First-principles data

Crystal	System	Theory	Remark	Share of the named motion in the band [%]
a-SiO₂ surface at a coverage of 4.1 OH/nm²	band of the bend of OH bonded to Si (the higher in wavenumber of 2 such; one mode per cell) at the reacting site after the step O-H* + O-Hf(OH)3* → (O)2Hf(OH)2* + H2O (earlier: HfCl4 binds at O-H and loses Cl as HCl, then H2O replaces the grafted group's Cl with OH, releasing HCl (three times)), cell area 1.5 nm²	r2SCAN+rVV10	one small patch, and a learned potential made the glass; the product may have lower forms	75